[rev-vdW-DF2//r2SCAN+rVV10] H-covered, 2×1-reconstructed Si0.25Ge0.75(001) surface, reaction H* + H* → H2(g) (recombinative desorption) at the two atoms of one dimer (Si-H and Si-H), 2.51 nm² cell (remark: not checked against measurements; one random arrangement of the alloy): reaction energy with products at infinite separation = 1.84 eV, energy change of reaction up to the adsorbed products = 1.79 eV, energy required to desorb the gaseous product = 0.05 eV
[r2SCAN+rVV10//rev-vdW-DF2] surface reaction MoOBr2_ads → MoBr2_ads + O_ads on single-crystal Mo(321) (remark: this method puts whole depositions too far uphill; a pose with a barely broken bond is lower): ΔrE for separately adsorbed species = -0.61 eV